{"compound": "surface-bound CF3CHCHC(CF3)O on aluminum-terminated θ-CuAl2(001)", "method": "rev-vdW-DF2", "minimum adsorbate–surface O–Al distance [Å]": 1.75, "minimum adsorbate–surface C–Al distance [Å]": 2.05, "O–C bond distance in the adsorbate [Å]": 1.41, "maximum C-C bond length within the adsorbate [Å]": 1.54, "longest carbon-fluorine bond length in the adsorbate [Å]": 1.38}
{"compound": "phenol adsorbed on bare α-Al2O3(0001)", "system": "coverage 0.73 per nm², intact", "method": "r²SCAN+rVV10", "shortest O-Al bond length between adsorbate and surface [Å]": 2.01, "largest C-O bond length change, adsorbed minus free molecule [Å]": 0.047, "maximum change in C–C bond length upon adsorption [Å]": 0.013}